amorphous Ge20Se80
functional: r²SCAN
remark: a learned potential made the glass
static dielectric constant: 7.44

amorphous H43Si30N17O10 at 2.040 g/cm³
functional: r²SCAN
remark: a learned potential made the glass
static dielectric constant: 5.39

amorphous Si0.74Ba0.2Zr0.06O0.51N0.86
functional: r²SCAN
remark: a learned potential made the glass
static dielectric constant: 10.6

amorphous TiO2-Bi2O3 (molar ratio 95.3:4.7)
functional: r²SCAN
remark: a learned potential made the glass
static dielectric constant: 31.2

amorphous Ta2O5-La2O3-HfO2 (molar ratio 47.6:42.9:9.5)
functional: r²SCAN
remark: a learned potential made the glass
static dielectric constant: 21.0

amorphous ZnO-WO3-SiO2-GeO2 (molar ratio 50:20:19:11)
functional: r²SCAN
remark: a learned potential made the glass
static dielectric constant: 9.54

amorphous Si0.64B0.36O1.44N0.25
functional: r²SCAN
remark: a learned potential made the glass
static dielectric constant: 4.06

amorphous Si0.51B0.49O0.77N0.66
functional: r²SCAN
remark: a learned potential made the glass
static dielectric constant: 4.91